Simulation summary

| Crystal | System | Method | Remark | Result |
|---|---|---|---|---|
| substrate-free ultrathin HfO₂ film (polar orthorhombic Pmn21 parent phase, (101) orientation, 6 cation layers) | indices referred to a 3.4 × 5.1 × 3.8 Å cell, clean surfaces, faces labeled by the as-cut polarization | r²SCAN+rVV10 | not checked against measurements; the film left that phase as it relaxed, and what it became depends on the search; the k-mesh can miss a band edge | ionisation energy (polarization's positive face) 7.44 eV; ionisation energy (polarization's negative face) 7.44 eV; electron affinity (polarization's positive face) 3.28 eV; electron affinity (polarization's negative face) 3.28 eV; calculated band gap (counting any surface states) 4.16 eV |
| a free-standing (-101) film of 8 cation layers cut from monoclinic (P21/c) Hf0.5Zr0.5O2 | Hf and Zr in alternate planes, at -3% biaxial strain, bare | HSE06 on r²SCAN+rVV10 geometries | not checked against measurements; the k-mesh can miss a band edge | ionisation energy (mean of both faces) 7.38 eV; electron affinity (mean of both faces) 2.05 eV; calculated band gap (counting any surface states) 5.33 eV |
| free-standing (1̄01) slab of monoclinic (P21/c) ZrO₂ with 8 cation layers | 1 O replaced by NH on each surface per 35 Å² cell | HSE06 on r²SCAN+rVV10 geometries | this method missed its lab check; sensitive to the arrangement of H; the k-mesh can miss a band edge | ionisation energy (from the bulk band edge, mean of both faces) 7.00 eV |